At the ωB97M(2) with measured sublimation enthalpies level, the reaction RuCp2(g) + 10 HCOOH(g) → Ru(s) + 20 CO(g) + 15 H2(g) (remark: the same calculation in ωB97M-V missed its lab check) shows a reaction enthalpy at 298 K of 14.64 eV.
According to ωB97M(2) with measured sublimation enthalpies, the reaction Mo(N(CH3)2)4(g) + 2 Si2H6(g) → Mo(s) + 4 SiH3N(CH3)2(g) (remark: the same calculation in ωB97M-V missed its lab check) has a reaction enthalpy at 298 K of -3.74 eV.
At the ωB97M-V with measured sublimation enthalpies level, the reaction Ir(MeCp)(cod)(g) + 37/2 H2(g) → Ir(s) + 14 CH4(g) (cod: 1,5-cyclooctadiene) (remark: this method missed its lab check) shows a reaction enthalpy at 298 K of -13.34 eV.